DFT results

mBEEF run on TaAl2 (P6422) finished: mean density of states in a window of roughly ±0.2 eV centred on EF = 0.686 states/eV per atom
LMBJ run on SrBiPO6 (P312) finished: theoretical minimum direct energy gap = 3.008 eV
HSE run on AgAl3Ba2Mg4 (P-4m2) finished: formation enthalpy = -0.11 eV atom⁻¹
rVV10 run on IrTe4Zr (P2/m) finished: bulk elastic modulus = 32 GPa
r²SCAN+D3(BJ) run on S5Ta2Te3W2 (P3m1) finished: mean density of states in a window of roughly ±0.4 eV centred on EF = 0.425 states/eV per atom
PET-OMAD-S (machine-learned potential) run on Ag2CdGeSSe3 (Amm2) finished: formation enthalpy = -0.27 eV atom⁻¹
r²SCAN run on AgLaSe3Sr (C2/m), +1.5% biaxial strain in the (010) plane finished: theoretical minimum direct energy gap = 1.269 eV
vdW-DF-C09 run on AlCoY (Pnma) finished: theoretical band gap Eg = 0.00 eV
GGA-PBEsol run on Al2CuNi (P4/mmm), +2% biaxial strain in the (001) plane finished: cell volume per atom = 12.4 Å³ per atom
SOGGA11 run on Ag2Cu3Pt2 (R3m) finished: theoretical band gap Eg = 0.00 eV
HSE run on B2In2N5Sc (Cm) finished: theoretical band gap Eg = 2.40 eV
GGA-PBEsol run on AsAuO6Sr2 (C2/m), +1.5% biaxial strain in the (010) plane, other dimensions held (remark: doubtful: two programs disagree under PBEsol) finished: strain energy = 4.625 meV per atom
GFN1-xTB (tight binding) run on Pb5Se6Zn (C2/m), +1% uniaxial strain along [001] finished: strain energy = 0.317 meV per atom, uniaxial stress σ (positive in tension) = 0.113 GPa
HSEsol run on W2Ru7Co (P3m1) finished: cell volume per atom = 13.4 Å³ per atom
BEEF-vdW run on As2SiZr6 (P-62m) finished: mean density of states in a window of roughly ±0.2 eV centred on EF = 0.362 states/eV per atom
PET-MAD-S 1.6 (machine-learned potential) run on CsGa2KPb2 (P4mm) (remark: doubtful: it relaxed to a cell whose proportions differ from the given one's by over 8%) finished: formation enthalpy = -0.25 eV atom⁻¹
PBEsol+DMFT run on 1T-NbTe2 finished: long-time d-shell moment in the paramagnet (maximum over sites) = 0.231 μ_B, largest unscreened (instantaneous) d-shell local moment = 1.773 μ_B, quasiparticle mass enhancement 1/Z = 1.153
r²SCAN run on S6Si5 (C2/m), +1.6% uniaxial strain along [100] finished: cell volume per atom = 18.5 Å³ per atom
rev-vdW-DF2 run on Hf3S4SeTe (P3m1), +1.6% biaxial strain in the (0001) plane, other dimensions held finished: theoretical band gap Eg = 0.00 eV
PBEsol+D3 run on CSe2 (P4_2/mnm), +2.25% shear strain between [110] and [001] finished: CBM effective mass = 0.82 m0
MVS run on AlCo4GeMn2 (P4/mmm) finished: mean density of states in a window of roughly ±0.2 eV centred on EF = 0.670 states/eV per atom, spin polarization P close to the Fermi level = -28.24 %, maximum atom-resolved spin moment = 3.263 μ_B
r²SCAN+D3(BJ) run on CCaFO3Rb (P-6m2) finished: CBM effective mass = 0.57 m0
HSE run on Sr4ZnCdO6 (C2/m), at 6 GPa finished: theoretical minimum direct energy gap = 2.244 eV
MEAM (force field) run on NiTi7 (I4/mmm) (remark: doubtful: it relaxed to a cell whose proportions differ from the given one's by over 8%) finished: lowest Γ-point phonon frequency excluding acoustic modes (imaginary reported as negative) = 34.87 1/cm